formula  system  theory  remark  result
amorphous InGaZnO₄  O atom (bonded to 1 Ga and 2 Zn; 3.62 Å from the defect) at interstitial H (charge -1; as a hydroxyl; nearest metals In at 2.6 Å, Zn at 2.6 Å, Ga at 2.7 Å, Ga at 2.8 Å and In at 3.0 Å)  HSE06 on r2SCAN geometries  such values missed their lab check; a learned potential made the glass; metals trap two of the electrons, and in HSE06 such forms are almost never as stable as charge +1; includes a lasting rearrangement of the glass; the sign means little, as η is near 1  C_Q(¹⁷O) -3.49 MHz
amorphous phase of In-Ga-Zn-O with 4:2:3 cation stoichiometry  O atom (bonded to 3 In; 3.22 Å from the defect) at interstitial H (charge -1; as H on metal; nearest metals In at 1.9 Å, In at 1.9 Å, Zn at 3.5 Å, Zn at 3.5 Å and In at 3.6 Å)  r2SCAN  such values missed their lab check; a learned potential made the glass; usually not the lowest form at this charge; includes a lasting rearrangement of the glass  C_Q(¹⁷O) 5.34 MHz; EFG asymmetry parameter η 0.27
amorphous In-Ga oxide (In:Ga = 3:1)  O atom (neighbours In at 2.07 Å (which has 4 O), In at 2.15 Å (6 O), In at 2.20 Å (6 O); 2.83 Å from the defect) at an O vacancy (charge 0; the missing O was bonded to 2 In and 1 Ga; nearest metals Ga at 1.6 Å, In at 2.0 Å, In at 2.2 Å, Ga at 3.0 Å and In at 3.5 Å)  r2SCAN  such values missed their lab check; a learned potential made the glass  C_Q(¹⁷O) 2.65 MHz; EFG asymmetry parameter η 0.57
amorphous phase of In-Ga-Zn-O with 1:3:2 cation stoichiometry  O atom (bonded to 1 In, 1 Ga and 1 Zn at 1.85 to 2.09 Å), defect-free, quenched sample 2  r2SCAN  such values missed their lab check; a learned potential made the glass  C_Q(¹⁷O) 4.43 MHz; EFG asymmetry parameter η 0.40
amorphous In-Ga-Zn oxide (In:Ga:Zn = 1:1:2)  O atom (bonded to 1 In, 1 Ga and 2 Zn; 3.37 Å from the defect) at interstitial H (charge -1; as a hydroxyl; nearest metals In at 2.5 Å, In at 2.6 Å, In at 2.8 Å, Zn at 2.8 Å and Ga at 3.0 Å)  HSE06 on r2SCAN geometries  such values missed their lab check; a learned potential made the glass; metals trap two of the electrons, and in HSE06 such forms are almost never as stable as charge +1; includes a lasting rearrangement of the glass  C_Q(¹⁷O) 3.56 MHz
amorphous In-Ga-Zn oxide (In:Ga:Zn = 2:2:1)  O atom (of a hydroxyl; neighbours Ga at 1.88 Å (which has 4 O), In at 2.13 Å (5 O); H at 0.972 Å; 0.97 Å from the defect) at interstitial H (charge -1; as a hydroxyl; nearest metals Ga at 2.3 Å, In at 2.7 Å, Ga at 2.9 Å, In at 2.9 Å and Ga at 2.9 Å)  r2SCAN  such values missed their lab check; a learned potential made the glass; metals trap two of the electrons, and in HSE06 such forms are almost never as stable as charge +1; the sign means little, as η is near 1  C_Q(¹⁷O) 6.68 MHz; EFG asymmetry parameter η 0.82
amorphous phase of In-Ga-Zn-O with 3:1:1 cation stoichiometry  O atom (bonded to 1 In, 2 Ga and 1 Zn at 1.89 to 2.21 Å), defect-free, quenched sample 4  HSE06 on r2SCAN geometries  such values missed their lab check; a learned potential made the glass  C_Q(¹⁷O) -3.23 MHz
amorphous In-Ga-Zn oxide (In:Ga:Zn = 3:1:2)  O atom (bonded to 4 In; 3.34 Å from the defect) at an O vacancy holding one H (charge -1; as H on metal; the missing O was bonded to 3 In and 1 Zn; nearest metals Zn at 1.7 Å, In at 2.1 Å, In at 2.4 Å, In at 2.5 Å and In at 3.5 Å)  HSE06 on r2SCAN geometries  such values missed their lab check; a learned potential made the glass; it may ionize in a larger cell; metals trap two of the electrons, and in HSE06 such forms are almost never as stable as charge +1  C_Q(¹⁷O) -1.89 MHz
amorphous phase of In-Ga-Zn-O with 1:3:6 cation stoichiometry  O atom (bonded to 2 Ga and 1 Zn at 1.85 to 1.90 Å), defect-free, quenched sample 4  HSE06 on r2SCAN geometries  such values missed their lab check; a learned potential made the glass  C_Q(¹⁷O) 4.72 MHz
amorphous phase of In-Ga-Zn-O with 2:1:2 cation stoichiometry  O atom (bonded to 3 In; 2.96 Å from the defect) at an O vacancy holding two H (charge 0; as two H on metals; the missing O was bonded to 3 In and 1 Ga; nearest metals Ga at 1.9 Å, In at 2.3 Å, In at 2.6 Å, In at 2.6 Å and Ga at 3.3 Å)  r2SCAN  such values missed their lab check; a learned potential made the glass  C_Q(¹⁷O) 5.21 MHz; EFG asymmetry parameter η 0.18
amorphous In-Ga oxide (In:Ga = 1:5)  O atom (bonded to 1 In and 2 Ga; 2.74 Å from the defect) at interstitial H (charge -1; as H on metal; nearest metals Ga at 1.6 Å, Ga at 2.6 Å, Ga at 3.1 Å, Ga at 3.2 Å and Ga at 3.3 Å)  HSE06 on r2SCAN geometries  such values missed their lab check; a learned potential made the glass; usually not the lowest form at this charge  C_Q(¹⁷O) 4.65 MHz
amorphous indium-gallium oxide (1:1 In:Ga)  O atom (bonded to 3 In and 1 Ga; 3.33 Å from the defect) at an O vacancy holding one H (charge -1; as H on metal; the missing O was bonded to 3 In and 1 Ga; nearest metals Ga at 1.7 Å, In at 1.8 Å, In at 2.5 Å, Ga at 3.6 Å and Ga at 3.7 Å)  HSE06 on r2SCAN geometries  such values missed their lab check; a learned potential made the glass; metals trap two of the electrons, and in HSE06 such forms are almost never as stable as charge +1  C_Q(¹⁷O) -1.42 MHz
amorphous In-Ga-Zn oxide (In:Ga:Zn = 1:1:4)  O atom (neighbours Zn at 1.92 Å (which has 4 O), Zn at 1.97 Å (4 O), In at 2.09 Å (4 O), In at 2.34 Å (6 O); 2.88 Å from the defect) at an O vacancy holding one H (charge +1; as H on metal; the missing O was bonded to 1 In, 1 Ga and 2 Zn; nearest metals Ga at 1.9 Å, Zn at 2.0 Å, In at 2.5 Å, Zn at 2.6 Å and Zn at 3.3 Å)  HSE06 on r2SCAN geometries  such values missed their lab check; a learned potential made the glass  C_Q(¹⁷O) 4.56 MHz; EFG asymmetry parameter η 0.33
amorphous gallium-zinc oxide (2:1 Ga:Zn)  O atom (bonded to 3 Ga; 2.93 Å from the defect) at interstitial H (charge -1; as H on metal; nearest metals Ga at 1.6 Å, Zn at 1.8 Å, Ga at 2.9 Å, Ga at 3.2 Å and Zn at 3.2 Å)  LAK on r2SCAN geometries  such values missed their lab check; a learned potential made the glass; usually not the lowest form at this charge; includes a lasting rearrangement of the glass  C_Q(¹⁷O) 4.76 MHz
amorphous Ga₂O₃  O atom (bonded to 3 Ga; 2.88 Å from the defect) at an O vacancy holding one H (charge +1; as H on metal; the missing O was bonded to 3 Ga; nearest metals Ga at 1.7 Å, Ga at 1.9 Å, Ga at 2.1 Å, Ga at 3.3 Å and Ga at 3.4 Å)  LAK on r2SCAN geometries  such values missed their lab check; a learned potential made the glass  C_Q(¹⁷O) 4.50 MHz
amorphous In-Ga-Zn oxide (In:Ga:Zn = 1:2:1)  O atom (bonded to 1 In and 2 Ga; 2.70 Å from the defect) at an O vacancy holding one H (charge -1; as H on metal; the missing O was bonded to 3 In and 1 Ga; nearest metals Ga at 2.3 Å, In at 2.3 Å, In at 2.4 Å, In at 2.5 Å and Zn at 3.1 Å)  HSE06 on r2SCAN geometries  such values missed their lab check; a learned potential made the glass; it may ionize in a larger cell; metals trap two of the electrons, and in HSE06 such forms are almost never as stable as charge +1; includes a lasting rearrangement of the glass  C_Q(¹⁷O) 5.89 MHz
amorphous phase of In-Ga-Zn-O with 5:1:3 cation stoichiometry  O atom (of a hydroxyl; neighbours Zn at 2.03 Å (which has 4 O), Zn at 2.08 Å (4 O), In at 2.28 Å (6 O); H at 0.996 Å; 1.0 Å from the defect) at interstitial H (charge +1; as a hydroxyl; nearest metals Zn at 2.3 Å, Zn at 2.6 Å, In at 2.6 Å, In at 2.6 Å and Ga at 2.8 Å)  HSE06 on r2SCAN geometries  such values missed their lab check; a learned potential made the glass  C_Q(¹⁷O) -4.15 MHz; EFG asymmetry parameter η 0.42
amorphous indium-zinc oxide (1:1 In:Zn)  O atom (bonded to 3 In and 1 Zn; 3.51 Å from the defect) at interstitial H (charge -1; as a hydroxyl; nearest metals Zn at 2.3 Å, In at 2.5 Å, In at 2.6 Å, In at 2.8 Å and In at 2.8 Å)  HSE06 on r2SCAN geometries  such values missed their lab check; a learned potential made the glass; metals trap two of the electrons, and in HSE06 such forms are almost never as stable as charge +1; includes a lasting rearrangement of the glass  C_Q(¹⁷O) 2.13 MHz
amorphous phase of In-Ga-Zn-O with 2:3:1 cation stoichiometry  O atom (bonded to 1 In and 2 Ga; 2.67 Å from the defect) at an O vacancy holding one H (charge -1; as H on metal; the missing O was bonded to 2 In and 1 Ga; nearest metals Ga at 1.8 Å, In at 2.2 Å, In at 2.2 Å, Ga at 3.4 Å and In at 3.5 Å)  LAK on r2SCAN geometries  such values missed their lab check; a learned potential made the glass; it may ionize in a larger cell; metals trap two of the electrons, and in HSE06 such forms are almost never as stable as charge +1; includes a lasting rearrangement of the glass  C_Q(¹⁷O) 2.98 MHz
amorphous gallium-zinc oxide (1:5 Ga:Zn)  O atom (bonded to 1 Ga and 3 Zn at 1.85 to 2.12 Å), defect-free, quenched sample 2  LAK on r2SCAN geometries  such values missed their lab check; a learned potential made the glass  C_Q(¹⁷O) -3.72 MHz
amorphous phase of In-Ga-Zn-O with 2:1:1 cation stoichiometry  O atom (bonded to 3 In and 1 Ga at 1.97 to 2.29 Å), defect-free, quenched sample 6  LAK on r2SCAN geometries  such values missed their lab check; a learned potential made the glass  C_Q(¹⁷O) -1.45 MHz